DFT results

barium titanate (P4mm), tetragonal perovskite structure, in shear on (010) along [100], other stresses relaxed
functional: r2SCAN
remark: in r2SCAN the structure is unstable, or nearly so, even before it's strained; past the peak, where the crystal may have given way
Cauchy shear stress τ under 23.2% shear deformation: 19.1 GPa

alumina (R-3c), corundum structure, (11-20)[1-100] shear, all other stress components relaxed
functional: RPBE
remark: past the first instability in r2SCAN
Cauchy shear stress τ under 17.5% shear deformation: 15.4 GPa
Cauchy shear stress τ under 21% shear deformation: 13.8 GPa

molybdenum (Im-3m), sheared along [11-1] on (112), cell otherwise free to relax
functional: PBEsol
Cauchy shear stress τ under 1.4% shear deformation: 1.95 GPa
Cauchy shear stress τ under 3.5% shear deformation: 4.79 GPa
Cauchy shear stress τ under 7% shear deformation: 9.14 GPa
Cauchy shear stress τ under 10.5% shear deformation: 12.6 GPa
Cauchy shear stress τ under 14% shear deformation: 15.3 GPa
Cauchy shear stress τ under 17.5% shear deformation: 17.1 GPa

strontium titanate (Pm-3m), cubic perovskite lattice, sheared along [001] on the (110) plane, other strains unconstrained
functional: PBEsol
remark: in r2SCAN the structure is unstable, or nearly so, even before it's strained
Cauchy shear stress τ under 21% shear deformation: 23.7 GPa
Cauchy shear stress τ under 24.5% shear deformation: 27.4 GPa
Cauchy shear stress τ under 28% shear deformation: 30.7 GPa
Cauchy shear stress τ under 31.5% shear deformation: 33.7 GPa
Cauchy shear stress τ under 35% shear deformation: 35.9 GPa
Cauchy shear stress τ under 38.5% shear deformation: 37.5 GPa

titanium nitride (Fm-3m), (110)[1-10] shear test under a steady hydrostatic tensile preload of 2 GPa, otherwise free to deform, stress and strain zeroed after preloading
functional: RPBE
Cauchy shear stress τ under 1.4% shear deformation: 2.88 GPa
Cauchy shear stress τ under 3.5% shear deformation: 7.01 GPa
Cauchy shear stress τ under 7% shear deformation: 13.4 GPa
Cauchy shear stress τ under 10.5% shear deformation: 19.0 GPa

aluminum (Fm-3m), sheared along [11-2] on (111), cell otherwise free to relax
functional: RPBE
Cauchy shear stress τ under 1.4% shear deformation: 0.37 GPa
Cauchy shear stress τ under 3.5% shear deformation: 0.90 GPa
Cauchy shear stress τ under 7% shear deformation: 1.75 GPa
Cauchy shear stress τ under 10.5% shear deformation: 2.34 GPa
Cauchy shear stress τ under 14% shear deformation: 2.75 GPa

tantalum (Im-3m), sheared along [-1-11] on (112), cell otherwise free to relax
functional: RPBE
Cauchy shear stress τ under 1.4% shear deformation: 0.73 GPa
Cauchy shear stress τ under 3.5% shear deformation: 1.84 GPa
Cauchy shear stress τ under 7% shear deformation: 3.58 GPa
Cauchy shear stress τ under 10.5% shear deformation: 4.90 GPa
Cauchy shear stress τ under 14% shear deformation: 5.59 GPa

ruthenium (P63/mmc), (0001)[1-100] shear test under a steady hydrostatic tensile preload of 2 GPa, otherwise free to deform, stress and strain zeroed after preloading
functional: r2SCAN
Cauchy shear stress τ under 1.4% shear deformation: 2.72 GPa
Cauchy shear stress τ under 3.5% shear deformation: 6.72 GPa
Cauchy shear stress τ under 7% shear deformation: 12.7 GPa
Cauchy shear stress τ under 10.5% shear deformation: 16.5 GPa
Cauchy shear stress τ under 12.2% shear deformation: 17.4 GPa
Cauchy shear stress τ under 14% shear deformation: 17.2 GPa

aluminum nitride (P63mc), B4 phase, fixed isotropic pressure 4 GPa, shear plane (0001), shear direction [1-100], all other stresses relaxed, hydrostatic state as the reference for stress and strain
functional: RPBE
Cauchy shear stress τ under 1.4% shear deformation: 1.56 GPa
Cauchy shear stress τ under 3.5% shear deformation: 3.88 GPa
Cauchy shear stress τ under 7% shear deformation: 7.55 GPa
Cauchy shear stress τ under 10.5% shear deformation: 10.8 GPa
Cauchy shear stress τ under 14% shear deformation: 13.6 GPa
Cauchy shear stress τ under 17.5% shear deformation: 15.9 GPa

ruthenium aluminide (Pm-3m), sheared along [-1-11] on (123), cell otherwise free to relax
functional: RPBE
remark: past the first instability in r2SCAN
Cauchy shear stress τ under 21% shear deformation: 14.6 GPa
Cauchy shear stress τ under 22.9% shear deformation: 15.0 GPa
Cauchy shear stress τ under 24.5% shear deformation: 14.7 GPa
Cauchy shear stress τ under 25.4% shear deformation: 14.3 GPa
Cauchy shear stress τ under 26.2% shear deformation: 13.8 GPa
Cauchy shear stress τ under 28% shear deformation: 12.8 GPa

tantalum nitride (P-6m2), WC structure, sheared on the (0001) plane in the [1-100] direction, all other stresses zero
functional: r2SCAN
Cauchy shear stress τ under 17.5% shear deformation: 28.5 GPa
Cauchy shear stress τ under 19.2% shear deformation: 27.5 GPa
Cauchy shear stress τ under 21% shear deformation: 25.9 GPa

SiC (P63mc), 4H polytype, in shear on (0001) along [1-100], other stresses relaxed
functional: PBEsol
Cauchy shear stress τ under 1.4% shear deformation: 2.20 GPa
Cauchy shear stress τ under 3.5% shear deformation: 5.46 GPa
Cauchy shear stress τ under 7% shear deformation: 10.7 GPa
Cauchy shear stress τ under 10.5% shear deformation: 15.6 GPa
Cauchy shear stress τ under 14% shear deformation: 19.9 GPa
Cauchy shear stress τ under 17.5% shear deformation: 23.5 GPa

zinc oxide (P63mc), B4 structure, fully relaxed (pure) shear in the (0001)[2-1-10] system
functional: r2SCAN
Cauchy shear stress τ under 1.4% shear deformation: 0.55 GPa
Cauchy shear stress τ under 3.5% shear deformation: 1.33 GPa
Cauchy shear stress τ under 7% shear deformation: 2.61 GPa
Cauchy shear stress τ under 10.5% shear deformation: 3.80 GPa
Cauchy shear stress τ under 14% shear deformation: 4.87 GPa
Cauchy shear stress τ under 17.5% shear deformation: 5.81 GPa

TiSi2 (Fddd), C54 structure, axes b < a < c, in shear on (011) along [0-11], other stresses relaxed
functional: PBEsol
Cauchy shear stress τ under 1.4% shear deformation: 1.92 GPa
Cauchy shear stress τ under 3.5% shear deformation: 4.73 GPa
Cauchy shear stress τ under 7% shear deformation: 9.01 GPa
Cauchy shear stress τ under 10.5% shear deformation: 13.0 GPa
Cauchy shear stress τ under 14% shear deformation: 16.4 GPa
Cauchy shear stress τ under 17.5% shear deformation: 18.5 GPa

nickel (Fm-3m), sheared along [11-2] on (111), cell otherwise free to relax
functional: r2SCAN
Cauchy shear stress τ under 15.8% shear deformation: 6.29 GPa
Cauchy shear stress τ under 17.5% shear deformation: 6.04 GPa

niobium (Im-3m), sheared along [11-1] on (123), cell otherwise free to relax
functional: PBEsol
Cauchy shear stress τ under 17.5% shear deformation: 7.42 GPa
Cauchy shear stress τ under 21% shear deformation: 8.93 GPa
Cauchy shear stress τ under 24.5% shear deformation: 9.92 GPa
Cauchy shear stress τ under 26.2% shear deformation: 9.99 GPa
Cauchy shear stress τ under 27.1% shear deformation: 9.89 GPa
Cauchy shear stress τ under 28% shear deformation: 9.20 GPa

germanium (Fd-3m), ordered alloy formed by replacing 1 out of every 2 Ge atoms with Sn, cell formula GeSn, SG F-43m, charge 0, shear plane (111), shear direction [11-2], other σ_ij = 0
functional: r2SCAN
Cauchy shear stress τ under 21% shear deformation: 3.91 GPa
Cauchy shear stress τ under 24.5% shear deformation: 3.98 GPa
Cauchy shear stress τ under 28% shear deformation: 3.92 GPa
Cauchy shear stress τ under 31.5% shear deformation: 3.81 GPa

silicon (Fd-3m), ordered alloy formed by replacing 1 out of every 16 Si atoms with Bi, cell formula Si15Bi, SG F-43m, charge 0, shear plane (111), shear direction [11-2], other σ_ij = 0
functional: r2SCAN
Cauchy shear stress τ under 21% shear deformation: 6.05 GPa
Cauchy shear stress τ under 24.5% shear deformation: 6.76 GPa
Cauchy shear stress τ under 28% shear deformation: 7.13 GPa
Cauchy shear stress τ under 31.5% shear deformation: 7.38 GPa
Cauchy shear stress τ under 35% shear deformation: 7.50 GPa
Cauchy shear stress τ under 38.5% shear deformation: 7.58 GPa

zirconium diboride (P6/mmm), AlB2 structure, sheared on the (11-22) plane in the [-1-123] direction, all other stresses zero
functional: RPBE
Cauchy shear stress τ under 1.4% shear deformation: 2.49 GPa
Cauchy shear stress τ under 3.5% shear deformation: 6.22 GPa
Cauchy shear stress τ under 7% shear deformation: 12.4 GPa
Cauchy shear stress τ under 10.5% shear deformation: 18.3 GPa
Cauchy shear stress τ under 14% shear deformation: 23.8 GPa
Cauchy shear stress τ under 17.5% shear deformation: 28.7 GPa

InP (F-43m), in shear on (111) along [-1-12], other stresses relaxed
functional: r2SCAN
Cauchy shear stress τ under 21% shear deformation: 6.85 GPa
Cauchy shear stress τ under 24.5% shear deformation: 7.86 GPa
Cauchy shear stress τ under 28% shear deformation: 8.56 GPa

Rh (Fm-3m), under a constant hydrostatic tension of 2 GPa, in shear on (111) along [11-2], other stresses relaxed, stress and strain counted from the hydrostatic state
functional: RPBE
Cauchy shear stress τ under 1.4% shear deformation: 1.70 GPa
Cauchy shear stress τ under 3.5% shear deformation: 4.10 GPa
Cauchy shear stress τ under 7% shear deformation: 7.47 GPa
Cauchy shear stress τ under 10.5% shear deformation: 9.80 GPa
Cauchy shear stress τ under 12.2% shear deformation: 10.5 GPa
Cauchy shear stress τ under 14% shear deformation: 10.8 GPa

tungsten disilicide (I4/mmm), C11b crystal, shear plane (001), shear direction [100], cell otherwise free to relax
functional: PBEsol
Cauchy shear stress τ under 21% shear deformation: 36.6 GPa

silicon nitride (P63/m), β-Si3N4 structure, (0001)[-12-10] shear, other stress components relaxed
functional: r2SCAN
Cauchy shear stress τ under 21% shear deformation: 22.2 GPa
Cauchy shear stress τ under 24.5% shear deformation: 26.0 GPa
Cauchy shear stress τ under 28% shear deformation: 30.1 GPa
Cauchy shear stress τ under 28.9% shear deformation: 30.7 GPa

iridium (Fm-3m), sheared along [11-2] on the (111) plane with hydrostatic pressure held at 8 GPa, remaining stresses relaxed, stress and strain referenced to the hydrostatically compressed crystal
functional: PBEsol
Cauchy shear stress τ under 1.4% shear deformation: 3.17 GPa
Cauchy shear stress τ under 3.5% shear deformation: 7.71 GPa
Cauchy shear stress τ under 7% shear deformation: 14.4 GPa
Cauchy shear stress τ under 10.5% shear deformation: 19.4 GPa